First-principles data

When orthorhombic AuGeSi (Pmm2) is calculated with r2SCAN meta-GGA, the average QTAIM atomic volume of Au is 28.5 Å3, the average QTAIM atomic volume of Ge is 21.3 Å3 and the average QTAIM atomic volume of Si is 18.0 Å3.
We ran r2SCAN+rVV10 on BaRh (R-3m) and found that its average QTAIM atomic volume of Ba is 44.8 Å3 and its average QTAIM atomic volume of Rh is 25.7 Å3.
When rhombohedral IrTlF6 (R-3) is calculated with r2SCAN meta-GGA, the average QTAIM atomic volume of Tl is 27.7 Å3, the average QTAIM atomic volume of Ir is 10.8 Å3 and the average QTAIM atomic volume of F is 14.3 Å3.
When rhombohedral Pd4AgO8 (R-3m) is calculated with r2SCAN meta-GGA, the average QTAIM atomic volume of Ag is 20.1 Å3, the average QTAIM atomic volume of Pd is 11.9 Å3 and the average QTAIM atomic volume of O is 13.0 Å3.
When orthorhombic CoLa2N3 (Immm) is calculated with r2SCAN meta-GGA, the average QTAIM atomic volume of La is 18.6 Å3, the average QTAIM atomic volume of Co is 11.5 Å3 and the average QTAIM atomic volume of N is 13.3 Å3.
We ran r2SCAN meta-GGA on tetragonal Au4CuSc5 (P4/mmm) and found that its average QTAIM atomic volume of Sc is 11.1 Å3, its average QTAIM atomic volume of Cu is 22.8 Å3 and its average QTAIM atomic volume of Au is 27.7 Å3.
When monoclinic SnNi2Ca2 (C2/c) is calculated with r2SCAN meta-GGA, the average QTAIM atomic volume of Ca is 14.4 Å3, the average QTAIM atomic volume of Ni is 21.8 Å3 and the average QTAIM atomic volume of Sn is 30.9 Å3.
We ran r2SCAN+rVV10 on C9H8N12O8 (P-1) and found that its average QTAIM atomic volume of C is 8.2 Å3, its average QTAIM atomic volume of H is 3.6 Å3, its average QTAIM atomic volume of O is 15.9 Å3 and its average QTAIM atomic volume of N is 11.6 Å3.
When Sr2Au4Ge3As (P-4m2) is calculated with r2SCAN meta-GGA, the average QTAIM atomic volume of Sr is 18.9 Å3, the average QTAIM atomic volume of Au is 25.1 Å3, the average QTAIM atomic volume of Ge is 19.1 Å3 and the average QTAIM atomic volume of As is 21.5 Å3.
We ran r2SCAN meta-GGA on ZrGa2Al3 (C2/c) and found that its average QTAIM atomic volume of Zr is 15.7 Å3, its average QTAIM atomic volume of Ga is 20.8 Å3 and its average QTAIM atomic volume of Al is 14.8 Å3.
We ran r2SCAN meta-GGA on monoclinic Ga3AgY2 (Cm) and found that its average QTAIM atomic volume of Y is 16.6 Å3, its average QTAIM atomic volume of Ag is 23.7 Å3 and its average QTAIM atomic volume of Ga is 22.2 Å3.
We ran r2SCAN+rVV10 on orthorhombic Bi4Pd4Ba3 (Immm) and found that its average QTAIM atomic volume of Ba is 28.1 Å3, its average QTAIM atomic volume of Pd is 25.8 Å3 and its average QTAIM atomic volume of Bi is 32.7 Å3.
We ran r2SCAN meta-GGA on orthorhombic TiLiRbO3 (Cmcm) and found that its average QTAIM atomic volume of Rb is 21.8 Å3, its average QTAIM atomic volume of Li is 3.4 Å3, its average QTAIM atomic volume of Ti is 7.5 Å3 and its average QTAIM atomic volume of O is 15.5 Å3.
We ran r2SCAN meta-GGA on Ni8Rh6Zn (P-1) and found that its average QTAIM atomic volume of Ni is 10.7 Å3, its average QTAIM atomic volume of Rh is 14.6 Å3 and its average QTAIM atomic volume of Zn is 10.4 Å3.
When hexagonal Zr4AuN3 (P63/mmc) is calculated with r2SCAN meta-GGA, the average QTAIM atomic volume of Au is 26.1 Å3, the average QTAIM atomic volume of Zr is 12.5 Å3 and the average QTAIM atomic volume of N is 12.7 Å3.
When tetragonal PtPdMgSc (P4mm) is calculated with r2SCAN meta-GGA, the average QTAIM atomic volume of Sc is 10.1 Å3, the average QTAIM atomic volume of Mg is 5.6 Å3, the average QTAIM atomic volume of Pd is 24.9 Å3 and the average QTAIM atomic volume of Pt is 26.6 Å3.
When SnMoF6 (P-1) is calculated with r2SCAN+U, the average QTAIM atomic volume of Sn is 20.3 Å3, the average QTAIM atomic volume of Mo is 10.6 Å3 and the average QTAIM atomic volume of F is 16.5 Å3.
When rhombohedral In2ZnAg4Ca (R-3m) is calculated with r2SCAN meta-GGA, the average QTAIM atomic volume of Ca is 14.5 Å3, the average QTAIM atomic volume of Ag is 22.3 Å3, the average QTAIM atomic volume of Zn is 14.4 Å3 and the average QTAIM atomic volume of In is 22.8 Å3.
We ran r2SCAN+U+rVV10 on hexagonal MnCsBr3 (P63/mmc) and found that its average QTAIM atomic volume of Cs is 38.2 Å3, its average QTAIM atomic volume of Mn is 11.9 Å3 and its average QTAIM atomic volume of Br is 36.5 Å3.
We ran r2SCAN meta-GGA on orthorhombic Au2AgBa6 (Pnnm) and found that its average QTAIM atomic volume of Ba is 47.6 Å3, its average QTAIM atomic volume of Ag is 53.9 Å3 and its average QTAIM atomic volume of Au is 55.1 Å3.
We ran r2SCAN meta-GGA on tetragonal ZnCo2Y2 (P4/mbm) and found that its average QTAIM atomic volume of Y is 16.1 Å3, its average QTAIM atomic volume of Co is 20.1 Å3 and its average QTAIM atomic volume of Zn is 22.5 Å3.
When monoclinic ZrHf2Se6 (C2/m) is calculated with r2SCAN+rVV10, the average QTAIM atomic volume of Hf is 13.0 Å3, the average QTAIM atomic volume of Zr is 13.2 Å3 and the average QTAIM atomic volume of Se is 32.5 Å3.
We ran r2SCAN+U on monoclinic CuLu2B4O10 (P21/c) and found that its average QTAIM atomic volume of Lu is 11.5 Å3, its average QTAIM atomic volume of Cu is 8.8 Å3, its average QTAIM atomic volume of B is 1.2 Å3 and its average QTAIM atomic volume of O is 11.4 Å3.
When orthorhombic CuH3IO6·H2O (P212121) is calculated with r2SCAN+rVV10, the average QTAIM atomic volume of Cu is 9.5 Å3, the average QTAIM atomic volume of H is 1.5 Å3, the average QTAIM atomic volume of I is 8.6 Å3 and the average QTAIM atomic volume of O is 14.5 Å3.